r2SCAN predicts that CdZnS2 (R3m, no. 160) (-2.4% uniaxial strain along [0001], other dimensions held) has a mean NN distance of 2.364 Å, a shortest bond length from Zn to its first coordination sphere of 2.296 Å and a maximum first-shell bond length around zinc of 2.382 Å.
r2SCAN gives NaK2P (Fm-3m, no. 225) an electron band mass of 0.14 m0.
HSE06 gives GaO (Imm2, no. 44) (-1% uniaxial strain along [010]) a calculated smallest valence-to-conduction band gap at the same k-point of 2.851 eV.
r2SCAN predicts that AgIn2BiS2 (I-4m2) has an average volume per atom of 28.8 Å3/atom.
BEEF-vdW predicts that Ru2PtGa4 (I4/mmm, no. 139) has an average volume per atom of 15.9 Å3/atom.
PBEsol gives SbSO (I4/mmm, no. 139) (-2% uniaxial strain along [110]) (remark: without LO-TO splitting) a maximum zone-center phonon frequency (no LO-TO splitting) of 508 cm-1.
LDA gives NaRbO2 (Imm2) a frequency of the lowest Γ-point optical mode (negative values denote imaginary frequencies) of 140.7 cm-1.
PBEsol gives Ru2Ni (I4/mmm, no. 139) a frequency of the lowest Γ-point optical mode (negative values denote imaginary frequencies) of 178.6 cm-1, a phonon-limited basal-plane resistivity at room temperature of 9.488 μΩ-cm, a phonon contribution to the c-axis resistivity at room temperature of 15.86 μΩ-cm, an e-ph coupling constant of 0.508 and an average distance an electron travels between collisions at room temperature of 5.234 nm.
HSE06 gives LaGe (P21/m) a density of states within about 0.4 eV of the Fermi energy of 0.604 states/eV per atom and a highest zone-center phonon frequency of the computed cell of 178.7 cm-1.
HSE06 predicts that AlB2P2Sb (P3m1, no. 156) (on the lattice of GaB2P2Sb) has a frequency of the lowest Γ-point optical mode (negative values denote imaginary frequencies) of 101.4 cm-1.
PBEsol predicts that Th4N4BrF3 (I4mm) has a frequency of the lowest Γ-point optical mode (negative values denote imaginary frequencies) of -100.3 cm-1, a mean high-frequency relative permittivity of 5.662, a direction-averaged n(0) of 2.380 and a ne − no of -0.258.
PET-OMat-S (machine-learned potential) gives La2Ru4ZnSn3 (P-4m2, no. 115) an average volume per atom of 21.7 Å3/atom.